Computed values

| compound | case | method | remark | shortest bond from adsorbate W to surface Ti [Å] |
|---|---|---|---|---|
| W(CO)<sub>6</sub> on clean Ti(0001) | molecularly adsorbed at 0.84 per nm² | rev-vdW-DF2 | the program warned about an electronic state | 2.72 |